| Compound | System | Theory | Remark | Result |
|---|---|---|---|---|
| amorphous ternary oxide containing indium and zinc in a mole ratio of 2 to 1 | O atom (neighbours Zn at 1.96 Å (which has 4 O), In at 2.16 Å (5 O), In at 2.31 Å (5 O), In at 2.38 Å (6 O); 2.37 Å from the defect) at an O vacancy (charge +2; the missing O was bonded to 4 In; nearest metals In at 2.0 Å, In at 2.1 Å, In at 2.3 Å, In at 2.6 Å and In at 3.4 Å) | LAK on r2SCAN geometries | such values missed their lab check; a learned potential made the glass | ¹⁷O quadrupolar coupling constant C_Q -1.36 MHz; electric field gradient asymmetry parameter 0.48 |
| amorphous In-Ga-Zn-O (In:Ga:Zn = 2:1:1) | O atom (bonded to 2 In and 1 Zn; 3.54 Å from the defect) at interstitial H (charge +1; as a hydroxyl; nearest metals Ga at 2.5 Å, Zn at 2.6 Å, In at 2.7 Å, Zn at 2.8 Å and In at 3.0 Å) | HSE06 on r2SCAN geometries | such values missed their lab check; a learned potential made the glass; includes a lasting rearrangement of the glass | ¹⁷O quadrupolar coupling constant C_Q 3.39 MHz |
| amorphous In-Ga-Zn-O (In:Ga:Zn = 10:1:1) | O atom (bonded to 3 In; 1.68 Å from the defect) at an O vacancy holding two H (charge +2; as one H on metal and a hydroxyl; the missing O was bonded to 2 In, 1 Ga and 1 Zn; nearest metals In at 2.1 Å, Zn at 2.2 Å, In at 2.2 Å, Ga at 2.4 Å and Ga at 3.7 Å) | LAK on r2SCAN geometries | such values missed their lab check; a learned potential made the glass | ¹⁷O quadrupolar coupling constant C_Q 4.75 MHz |
| amorphous In-Ga-Zn-O (In:Ga:Zn = 5:1:6) | O atom (bonded to 1 In, 1 Ga and 1 Zn at 1.81 to 2.19 Å), no defects, quench #1 | HSE06 on r2SCAN geometries | such values missed their lab check; a learned potential made the glass | ¹⁷O quadrupolar coupling constant C_Q 5.23 MHz |